{"formula": "amorphous InGaZnO4 of low density (5.53 g/cm³)", "case": "O atom (bonded to 2 Ga and 1 Zn; 3.86 Å from the defect) at interstitial H (charge -1; as a hydroxyl; nearest metals Zn at 2.6 Å, In at 2.8 Å, Ga at 2.9 Å, Ga at 2.9 Å and In at 3.1 Å)", "xc": "LAK on r²SCAN geometries", "remark": "such values missed their lab check; a learned potential made the glass; it may ionize in a larger cell; metals trap two of the electrons, and in HSE06 such forms are almost never as stable as charge +1; the sign means little, as η is near 1", "¹⁷O quadrupole coupling C_Q (eQV_zz/h) [MHz]": -5.23}
{"formula": "C", "sg": "Fd-3m", "case": "Hf on C's site, charge 0", "xc": "DFT (r2SCAN)", "remark": "such values missed their lab check", "C 1s binding-energy shift from the defect-free crystal in the initial-state approximation (average of 3 atoms 1.9 Å from the defect center) [eV]": -2.04, "defect-induced change in the 1s binding energy of one carbon atom 2.1 Å from the center of the defect (initial-state model, relative to the perfect crystal) [eV]": -1.95, "C 1s binding-energy shift from the defect-free crystal in the initial-state approximation (average of 3 atoms 2.3 Å from the defect center) [eV]": 0.62, "C 1s binding-energy shift from the defect-free crystal in the initial-state approximation (average of 3 atoms 2.6 Å from the defect center) [eV]": 0.68, "C 1s binding-energy shift from the defect-free crystal in the initial-state approximation (average of 5 atoms 2.7 Å from the defect center) [eV]": -0.02}
{"formula": "gaseous PhNO2", "case": "name: nitrobenzene", "xc": "ωB97M-V//ωB97X-D3(BJ)", "C 2p component of the MO hosting the attached electron after geometry relaxation of the anion [%]": 39, "O 2p component of the MO hosting the attached electron after geometry relaxation of the anion [%]": 38, "N 2p component of the MO hosting the attached electron after geometry relaxation of the anion [%]": 20, "r_rms (added-electron orbital, anion at its optimized geometry) [angstrom]": 2.2}
{"formula": "rutile-type TiO₂ with 1 substitutional Al on the Ti sublattice and 1 interstitial H per 8-formula-unit cell", "case": "lowest-energy configuration found, (001) film under +2% biaxial strain, space group P1, ideal rutile axes with a ≤ b, single domain, constant strain, 0 K", "xc": "DFT (PBEsol)", "remark": "the same calculation in r2SCAN+rVV10 missed its lab check; the cell is polar, so this may be a frozen ferroelectric's response; undoped rutile TiO2 comes out much too soft", "out-of-plane dielectric constant between fields of ±1 MV/cm": 164, "P_ind normal to the film (E = 1 MV/cm, stiffer sense) [μC/cm²]": 13.70, "volumetric energy storage density (ESD) at 1 MV/cm across the film thickness in the stiffer bias polarity [J/cm³]": 6.32}
{"formula": "gas-phase dissociation GeCl3(OMe) → GeCl3 + OCH3", "xc": "PBE0-D3(BJ)//ωB97X-D3(BJ)", "remark": "not checked against measurements", "bond dissociation energy at 0 K [eV]": 3.40}
{"formula": "reaction in water in which HF, acting with acetic acid, cleaves the Si–O bond of a Si(OSiH₃)₃-OH cluster used to model SiO₂", "case": "associative reaction path, 1 M etchant as a preformed complex, 3 added explicit waters", "xc": "ωB97M-V/C-PCM//B3LYP-D4", "remark": "this method missed its lab check; the change with temperature is unreliable", "log10 of the Eyring rate constant per bond (s⁻¹) at 80 °C and 1 M preassociated etchant": 1.7}
{"formula": "gas-phase reaction Ta(NEt)(OiPr)3 → Ta(NEt)H(OiPr)2 + Me2CO", "xc": "ωB97M(2)//PBE0-D3(BJ)", "remark": "not checked against measurements", "reaction enthalpy at 298 K [kJ/mol]": 198.8}
{"formula": "gaseous SnH3(NHMe)", "case": "name: trihydrido(methylamido)tin", "xc": "binary-encounter-Bethe (BEB) theory on Hartree-Fock orbitals with an ωB97M-V threshold", "remark": "not checked against measurements", "total electron-impact ionization cross section at 70 eV [Å²]": 10.3, "total electron-impact ionization cross section at 100 eV [Å²]": 9.85, "total electron-impact ionization cross section at 200 eV [Å²]": 7.56, "total electron-impact ionization cross section at 500 eV [Å²]": 4.32, "total electron-impact ionization cross section at 1000 eV [Å²]": 2.59}